Task: estimate the AM05 result for SnGeSi3 (space group R3m) (remark: doubtful: it includes the strain energy of another functional's geometry).
Answer: formation energy 0.10 eV per atom

Task: estimate the MACE-MPA-0 (machine-learned potential) result for K2NaLiCu4Se4 (space group C2/m).
Answer: formation energy -0.64 eV per atom

Task: estimate the DFT (PBEsol) result for LuRhPt (space group Imma).
Answer: formation energy -0.90 eV per atom

Task: estimate the DFT-LDA result for PtAuSn4 (space group P4/mmm).
Answer: formation energy -0.23 eV per atom

Task: estimate the DFT-LDA result for Na2LiTaO4 (space group Cm).
Answer: formation energy -2.59 eV per atom

Task: estimate the vdW-DF-C09 result for Ti4Mo (space group I4/m) (remark: doubtful: it includes the strain energy of another functional's geometry).
Answer: formation energy -0.05 eV per atom

Q: What does RPA@r2SCAN give for GaSnO2 (space group R-3m)?
A: The formation energy is -1.57 eV per atom.

Q: What does rVV10 give for HfZr2SSe5 (space group Cm)?
A: The formation energy is -1.37 eV per atom.

Q: What does PET-MAD-S 1.6 (machine-learned potential) give for AuAlS2 (space group R-3m)?
A: The formation energy is -0.88 eV per atom.

Q: What does N12 give for In2PBi (space group R3m)?
A: The formation energy is 0.07 eV per atom.

Task: estimate the WC result for BaSrPd2Si2Ge4 (space group Amm2).
Answer: formation energy -0.60 eV per atom

Q: What does PET-OMat-S (machine-learned potential) give for Mn3CrAl2B4 (space group Cm)?
A: The formation energy is -0.49 eV per atom.

Q: What does SevenNet-0 (machine-learned potential) give for Mg2CdPt3Zn2 (space group Immm)?
A: The formation energy is -0.56 eV per atom.

Q: What does r2SCAN+rVV10 give for TiWSeTe3 (space group P3m1)?
A: The formation energy is -0.47 eV per atom.

Task: estimate the rVV10 result for LuAgS2 (space group C2) (remark: doubtful: it includes the strain energy of another functional's geometry).
Answer: formation energy -1.39 eV per atom

Q: What does RPA@r2SCAN give for copper aluminum oxide (CuAlO2) (space group R-3m)?
A: The formation energy is -2.12 eV per atom.